Simulation summary

## Si0.5Ge0.5(100)-(2×1), with one F on each dimer atom, etch step (*Si)GeF3 + *Ge-F → *Si + *Ge + GeF4(g) (GeF4 leaving, with a neighbour's F; once the site has reacted with 2 F2), at the Ge that starts bonded to F at 1.70, F at 1.76, F at 1.76, F at 2.27 and Si at 2.37 Å, whose 2.37 Å bond breaks, 1.22 nm² cell
r2SCAN+rVV10 results
remark: this method missed its lab check on desorption; may include the relief of strain in an etched pit; one random arrangement of the alloy
reaction energy E_rxn with the separated products as the final state: 1.77 eV
desorption energy of the gas-phase product: 0.54 eV

## Os (osmium) (space group P6_3/mmc, #194), Ti diffusing by the vacancy mechanism, substituting for Os, as a complex with a vacant Os site
DFT-r2SCAN results
QTAIM charge of Ti in the ground-state configuration: 1.53 e
Ti magnetic moment in the lowest-energy configuration: 0 Bohr magnetons
ΔV_rel (ground state): -2.7 Å^3
nearest titanium-osmium separation in the lowest-energy state: 2.65 Å

## ordered Ga0.75Al0.25P (space group P-43m, #215), K replacing Al, chemically ordered alloy, elemental reservoirs (Δμi = 0 for all species)
DFT-HSE06 results
remark: not checked against measurements
lowest-formation-energy charge state at midgap: -1 e
formation energy in the +1 charge state with the Fermi level at the valence band maximum: 4.86 eV
formation energy in the -1 charge state with the Fermi level at the valence band maximum: 6.04 eV
formation energy in the -2 charge state with the Fermi level at the valence band maximum: 7.28 eV

## β-silicon nitride, Se replacing N, N 2c site on the threefold axis, -1 charge state, free-carrier scattering neglected, defect concentration 1 × 10²⁰ cm⁻³, directionally averaged
PBEsol (partly with r2SCAN force constants) + T-matrix and Boltzmann transport results
remark: the same calculation in r2SCAN missed its lab check on dopants that give free carriers; the defect's scattering is probably a little low; may not be converged in the phonon mesh; this method makes the pure crystal's conductivity far too high
phonon thermal conductivity at room temperature with mean free paths limited to 20 nm by boundary scattering: 15.1 W/(m K)
phonon thermal conductivity at room temperature with mean free paths limited to 100 nm by boundary scattering: 26.0 W/(m K)
phonon thermal conductivity at room temperature with mean free paths limited to 1000 nm by boundary scattering: 40.7 W/(m K)

## wurtzite aluminum nitride, complex of Li replacing Al and Ti replacing Al, charge +1, spin 1, about C1 symmetry, nucleus: Al with 4 N at 1.86 to 1.89 Å, 1.89 Å from the atom with the most spin
PBEsol on HSE06 geometries results
remark: the ground state is unsure; the sign means little, as η is near 1
²⁷Al CQ: -3.39 MHz

## amorphous indium zinc oxide with an atomic In:Zn ratio of 1:2, Zn atom (bonded to 4 O at 1.91 to 2.22 Å), no defects, quench #7
LAK on r2SCAN geometries results
remark: such values missed their lab check; a learned potential made the glass
QCC C_Q for Zn-67: 24.5 MHz

## (111) face of copper, initially clean, with 9.1 Cl per nm² added, one impact of a neutral 35 eV Ar atom, θ = 0° from the surface normal, impact parameter b = 0.84 Å (Cl, height 1.6 Å) and 0.17 Å (Cu, depth 0.4 Å), T_slab = 0 K, depth = 0 at the topmost host atom, negative above
r2SCAN molecular dynamics results
remark: one trajectory, not a mean
Ek(slab) after 1 fs: 0.00 eV
Ek(slab) after 6 fs: 0.00 eV
Ek(slab) after 11 fs: 0.01 eV
Ek(slab) after 16.2 fs: 0.33 eV
Ek(slab) after 22.2 fs: 4.25 eV
Ek(slab) after 29.8 fs: 13.05 eV

## the aqueous cleavage of the Ge-O bond of GeF3-OSi(OH)3 (a cluster model of a silicate of Ge) by HF2⁻, 3 further explicit waters, etchant at 1 mol/L, associative path
ωB97M-V/C-PCM//B3LYP-D4 results
remark: this method missed its lab check
Gibbs free energy of the product complex relative to the separated reactants at 25 °C: -99.6 kJ mol⁻¹

## surface step Al(acac)I2* → AlI2* + acac* on Ni2Al3(10-11), Al-terminated slab, acac: acetylacetonate
RPBE//rev-vdW-DF2 results
remark: DFT didn't follow the whole path
activation energy from the adsorbed reactant: 0.61 eV
transition-state energy relative to the gas-phase reactant: -0.30 eV

## hydroxylated α-phase Al2O3(0001) at 15.3 bridging OH per nm², reaction O-H* + In(NMe2)3 → O-In(NMe2)2* + HNMe2 (first ligand exchange), lateral cell size 1.37 nm²
RPBE//r2SCAN+rVV10 results
remark: r2SCAN+rVV10 missed its lab check on barriers; a barrierless path may exist
Ea (from the adsorbed state): 0.77 eV
TS energy relative to isolated reactants: 0.59 eV
reverse activation energy relative to the adsorbed products: 0.83 eV
overall activation energy (maximum energy increase from any state to any later state, including desorption): 0.77 eV

## (110) surface of CuCl, reaction Cu(SCH3)* → Cu vacancy + Cu(SCH3)(g) at a top Cu atom (originally bonded to 3 Cl), A = 1.60 nm² per surface cell
rev-vdW-DF2//r2SCAN+rVV10 results
remark: not checked against measurements; the whole slab distorted, so it may not be the real surface
E_des(etch product): 3.29 eV

## SiBrN(CH3)2(ads) → SiN(CH3)2(ads) + Br(ads) on HfSi(210) (Si termination, b < c < a setting)
optB88-vdW//rev-vdW-DF2 results
remark: not checked against measurements
ΔE of reaction with adsorbates at infinite separation: -0.33 eV